According to r2SCAN, TiPtAl₅ intermetallic (P4/mmm, #123) has a density of states within about 0.2 eV of the Fermi level of 0.449 states/eV per atom.
According to SCAN, the magnesium cadmium zinc telluride MgCdZn₂Te₄ (I4̄, #82) has a hole mass (harmonic mean over directions) of 0.258 m_e.
At the r2SCAN+D3(BJ) level, Hf₂Se₄TaTe₂ (C2/m, #12) shows a calculated band gap of 0.0 eV.
According to r2SCAN, the potassium sodium tantalum oxide K₂NaTaO₈ (I4̄2m, #121) (remark: without LO-TO splitting) has a highest zone-center phonon of 891 cm⁻¹.
At the r2SCANh level, the magnesium beryllium mercury telluride MgBeHg₂Te₄ (I4̄2m, #121) shows a calculated smallest direct gap of 1.509 eV.
At the PBEsol level, CoNiCuGa₂ intermetallic (P3m1, #156) (remark: without LO-TO splitting) shows a highest zone-center phonon of 304 cm⁻¹.
According to HSE06, the cesium nickel fluoride Cs₂NiF₅ (P4/mmm, #123) (-3.6% uniaxial strain along [001]) has a highest zone-centre vibration of the computed cell of 573.5 cm⁻¹, a largest spin moment on one atom of 0.871 μB, an energy relative to the unstrained cell of 5.554 meV/atom and a uniaxial stress, positive in tension of -2.396 GPa.
According to PBEsol, the lithium indium oxide LiInO₂ (P3m1, #156) has a shear modulus (Hill average) of 40.14 GPa, a Young's modulus (Hill average) of 106.8 GPa, an elastic constant C11 of 211.3 GPa, an elastic constant C12 of 86.57 GPa and an elastic constant C13 of 50.31 GPa.